HSE06 on r2SCAN+rVV10 geometries predicts that bilayer GaSe-structure In2SSe in AbbA BaaB stacking with Se faces meeting at the interface (S-In-In-Se below, Se-In-In-S above) (stacking notation starts at the bottom, capitals mark anions) (remark: not checked against measurements) has a vacuum-aligned VBM (upper-side vacuum as zero, at 0.19 of the Γ-to-K path) of -6.494 eV, a layer 1 contribution to the VBM (layers counted from the bottom) of 50 %, a layer 2 contribution to the VBM (layers counted from the bottom) of 50 %, a Γ-point CB edge position vs. top vacuum level of -4.455 eV, a layer 1 contribution to the CBM (layers counted from the bottom) of 50 % and a layer 2 contribution to the CBM (layers counted from the bottom) of 50 %. HSE06//r2SCAN+rVV10 predicts that GaN(0001) with 75% of the surface Ga atoms terminated by NH2 and 25% by NH3, after replacement of 8.6 NH2/nm² with Br (in-plane supercell area: 1.05 nm2) (remark: a rebuilt layer, which a real surface needn't reach; the polar slab has an unscreened field) has an E_v of the slab's upper half relative to E_vac of -7.26 eV and a LUMO energy of the top half of the slab with respect to the vacuum level of -4.27 eV. r2SCAN+rVV10 gives a C atom (in CO; bonded to O, and to 3 Cu of the surface) of the adsorbed product of the step CoCp(CO)2 → Co(C5H5)(CO)* + CO* on bare Cu(111) (coverage 1.14 per nm²) (remark: not fully relaxed in its magnetic state; the product may have lower forms) a carbon–oxygen bond length of 1.17 Å, a distance from C to the nearest surface Cu atom of 2.01 Å, a longest C–Cu(surf) bond length of 2.04 Å and a height z (z = 0 at the top heavy atom of the adsorbate-free surface) of 1.5 Å. HSE06-D3(BJ)//r2SCAN+rVV10 predicts that the etch step (*Ge)2(*GeBr)GeBr + MeOH(g) → (*Ge)2(*GeBr)Ge(OCH3) + HBr(g) (MeOH replacing Br) on Ge(100)-(2×1), with one Br on each dimer atom (1.28 nm² cell) (remark: its k-points omit Γ, so the gap may be too wide) has a calculated band gap of the thin slab before the reaction step, including surface states of 1.63 eV, a slab valence band maximum (VBM) including surface states, relative to vacuum, before reaction of -6.29 eV, an energy of the lowest unoccupied state of the initial slab, referenced to vacuum of -4.66 eV, a calculated E_g (thin slab with surface states, after the step, any gaseous product desorbed) of 1.65 eV, a top of the slab's occupied states relative to vacuum at the end of the step, with any evolved gas removed of -6.13 eV and a lowest unoccupied eigenvalue of the reacted slab, referenced to the vacuum level, with no gas-phase products present of -4.48 eV. r2SCAN molecular dynamics gives one impact of a neutral 5 eV Cl atom on bare TiN(100) (incident along the normal, aimed at a point 0.1 Å from the highest Ti atom, on a line that passes 0.10 Å from Ti 0.2 Å below the top and 0.10 Å from N 2.2 Å below the top, slab at 0 K) (remark: the total energy wasn't well conserved; one trajectory, not a mean) a total kinetic energy of the atoms remaining at the end of the 379 fs trajectory of 2.75 eV, a net potential energy gained by the end of the 379 fs simulation of -1.40 eV and a final energy loss to the surrounding solid through damping after 379 fs of 3.62 eV. r2SCAN+rVV10 gives the band of the rock of SiH2 bonded to Cl and Ge (one mode per cell) at the reacting site after the step SiH3Cl(g) → SiH2Cl* + H* (at the two atoms of one dimer (bare Si and bare Ge)) on clean Si(001)-2×1 (2.4 nm² cell) (remark: the product may have lower forms) a contribution of the assigned motion to the band of 80 %. r2SCAN+rVV10 gives a parallel-plate capacitor of wurtzite-type Al0.67Sc0.33N(0001) with both Mo(110) plates grounded (8 cation planes thick, ordered alloy with zigzag chains of the rarer cation, bcc Mo strained to fit the film, abrupt single-domain model, with Pt in place of the metal of the electrode's first plane at its top interface, polarized toward the top interface) (remark: not checked against measurements; an electrode reconstructed) an E_z in the film (+z along the out-of-plane polarization) of 3.3 MV/cm. ωB97M-V//ωB97X-D3(BJ) gives the ligand exchange Nb(N(CH3)2)5 + SiH2Cl2 → Nb(N(CH3)2)4Cl + SiH2ClN(CH3)2 in the gas phase (remark: not checked against measurements) an enthalpy of activation at 298 K (singlet pathway, from separated reactants) of 13.4 kJ mol⁻¹. RPBE ΔSCF on r2SCAN+rVV10 geometries predicts that an F atom (bonded to Ta, and to Rh of the surface; one of 2 alike) of intact adsorbed TaF5 on clean Rh(111) surface (adsorbed at a surface density of 1.01 × 10¹⁴ per cm²) (remark: not checked against measurements) has a ΔE_B(F 1s) + Φ(adsorbate-free surface), relative to the average over 5 F bonded to Ta in gaseous TaF5 of -3.90 eV. HSE06 hybrid DFT gives nitrogen on the oxygen site near the interface of a-HfO2 on a-SiO2 (at a depth of 1.3 Å in amorphous HfO2 from interface 1, 3-fold coordinated by Hf) (remark: one site in one model; includes a wider rearrangement of the stack; not converged with the cell's size; an unsure charge correction; this method missed its lab check; includes rebonding) a configuration coordinate displacement ΔQ for the +5/+2 transition of 33.3 amu^½ Å. rev-vdW-DF2 gives a substitutional Nb atom in the top layer of Mo(100) (remark: a whole plane shifted sideways, so it may depend on the slab's size) a vertical position of Nb above the clean surface's outermost atoms of 0.11 Å, an off-site displacement of Nb of 0.31 Å, a shortest d(Nb–Mo) of 2.58 Å, a Bader net atomic charge Q(Nb) of 0.39 e and a maximum atomic displacement d_max in the host of 0.33 Å. r2SCAN meta-GGA gives Ga-site-doped GaAs (F-43m) with 3.4×10²⁰ Sc atoms per cm³ (1.56% of that sublattice) (neutral dopants arranged periodically, fixed undoped r2SCAN cell, without spin-orbit interaction) (remark: not checked against measurements) a v_doped/v_undoped (conduction band velocity, supercell folding corrected, at the filling level for one electron per dopant) of 0.95, an unfolded conduction-band spectral weight at the Fermi level expected for one electron per dopant of 91 %, a Sc character of the conduction band at the Fermi level corresponding to one electron per dopant of 3.8 % and a projected weight of the undoped conduction band on the atom to be replaced, at the level one electron per dopant would reach of 0.9 %.